First-principles data

Q: What does HSE06 on r2SCAN geometries give for an In atom (bonded to 6 O at 2.10 to 2.28 Å) in a-In–Ga–Zn–O with cation ratio In:Ga:Zn = 1:1:2 (defect-free, quenched sample 3) (remark: such values missed their lab check, which had only other elements; a learned potential made the glass)?
A: The quadrupole coupling constant C_Q of ¹¹⁵In is -135 MHz.

Q: What does HSE06 on r2SCAN geometries give for an In atom (bonded to 5 O at 2.06 to 2.25 Å) in a-In–Ga–Zn–O with cation ratio In:Ga:Zn = 4:2:3 (defect-free, quenched sample 6) (remark: such values missed their lab check, which had only other elements; a learned potential made the glass)?
A: The quadrupole coupling constant C_Q of ¹¹⁵In is 154 MHz.

Task: estimate the HSE06 on r2SCAN geometries result for an In atom (bonded to 5 O at 2.04 to 2.38 Å) in InGaZnO₄ in a low-density amorphous state at 5.24 g/cm³ (defect-free, quenched sample 8) (remark: such values missed their lab check, which had only other elements; a learned potential made the glass).
Answer: quadrupole coupling constant C_Q of ¹¹⁵In -172 MHz

Task: estimate the r2SCAN result for an In atom (bonded to 5 O and 1 H; to 6 O without the defect; 1.94 Å from the defect) at an O vacancy holding one H (charge +1; as H on metal; the missing O was bonded to 3 In and 1 Zn; nearest metals Zn at 2.0 Å, In at 2.2 Å, In at 2.5 Å, In at 2.5 Å and In at 3.6 Å) in a-In–Ga–Zn–O with cation ratio In:Ga:Zn = 3:1:2 (remark: such values missed their lab check, which had only other elements; a learned potential made the glass).
Answer: quadrupole coupling constant C_Q of ¹¹⁵In -139 MHz and EFG tensor asymmetry 0.64

Task: estimate the r2SCAN with semicore states result for an In atom (bonded to 5 O at 2.12 to 2.46 Å) in a-In–Ga–Zn–O with cation ratio In:Ga:Zn = 1:1:4 (defect-free, quenched sample 1) (remark: such values missed their lab check, which had only other elements; a learned potential made the glass).
Answer: quadrupole coupling constant C_Q of ¹¹⁵In -221 MHz

Task: estimate the HSE06 on r2SCAN geometries result for an In atom (with a share of the trapped electrons; neighbours O at 2.13, 2.21 and 2.46 Å; nearest metal Ga at 2.89 Å; 3.28 Å from the defect) at interstitial H (charge -1; as a hydroxyl; nearest metals Ga at 2.4 Å, Zn at 2.6 Å, In at 2.7 Å, Ga at 2.8 Å and In at 2.9 Å) in a-In–Ga–Zn–O with cation ratio In:Ga:Zn = 3:2:1 (remark: such values missed their lab check, which had only other elements; a learned potential made the glass; it may ionize in a larger cell; metals trap two of the electrons, and in HSE06 such forms are almost never as stable as charge +1; the sign means little, as η is near 1).
Answer: quadrupole coupling constant C_Q of ¹¹⁵In -311 MHz and EFG tensor asymmetry 0.96

Q: What does r2SCAN give for an In atom (bonded to 5 O; to 6 O without the defect; 2.13 Å from the defect) at an O vacancy (charge 0; the missing O was bonded to 3 In and 1 Zn; nearest metals Zn at 1.7 Å, In at 2.1 Å, In at 2.1 Å, In at 2.6 Å and In at 3.5 Å) in amorphous In-Ga-Zn oxide (In:Ga:Zn = 2:1:1) (remark: such values missed their lab check, which had only other elements; a learned potential made the glass)?
A: The quadrupole coupling constant C_Q of ¹¹⁵In is -219 MHz and the EFG tensor asymmetry is 0.37.

Task: estimate the HSE06 on r2SCAN geometries result for an In atom (bonded to 5 O; to 6 O without the defect; 2.52 Å from the defect) at an O vacancy (charge +2; the missing O was bonded to 3 In; nearest metals In at 2.5 Å, In at 2.7 Å, In at 2.8 Å, In at 2.9 Å and In at 3.6 Å) in In₂O₃ (amorphous) (remark: such values missed their lab check, which had only other elements; a learned potential made the glass).
Answer: quadrupole coupling constant C_Q of ¹¹⁵In 281 MHz

Task: estimate the LAK on r2SCAN geometries result for an In atom (bonded to 6 O at 2.11 to 2.36 Å) in a-InZnO (In:Zn = 1:1) (defect-free, quenched sample 3) (remark: such values missed their lab check, which had only other elements; a learned potential made the glass).
Answer: quadrupole coupling constant C_Q of ¹¹⁵In 203 MHz

Q: What does LAK on r2SCAN geometries give for an In atom (bonded to 6 O; 3.20 Å from the defect) at interstitial H (charge -1; as H on metal; nearest metals Zn at 1.9 Å, In at 1.9 Å, In at 2.1 Å, In at 3.2 Å and In at 3.3 Å) in a-In–Ga–Zn–O with cation ratio In:Ga:Zn = 2:2:1 (remark: such values missed their lab check, which had only other elements; a learned potential made the glass; usually not the lowest form at this charge)?
A: The quadrupole coupling constant C_Q of ¹¹⁵In is -114 MHz.

Task: estimate the HSE06 on r2SCAN geometries result for an In atom (bonded to 5 O at 2.08 to 2.28 Å) (the lower in coupling of 2 such) in a-InZnO (In:Zn = 5:1) (defect-free, quenched sample 1) (remark: such values missed their lab check, which had only other elements; a learned potential made the glass).
Answer: quadrupole coupling constant C_Q of ¹¹⁵In -281 MHz

Task: estimate the LAK on r2SCAN geometries result for an In atom (bonded to 5 O; 3.62 Å from the defect) at an O vacancy (charge 0; the missing O was bonded to 2 In, 1 Ga and 1 Zn; nearest metals Ga at 1.3 Å, In at 2.0 Å, In at 2.4 Å, Zn at 2.5 Å and In at 3.5 Å) in a-In–Ga–Zn–O with cation ratio In:Ga:Zn = 4:1:1 (remark: such values missed their lab check, which had only other elements; a learned potential made the glass).
Answer: quadrupole coupling constant C_Q of ¹¹⁵In 207 MHz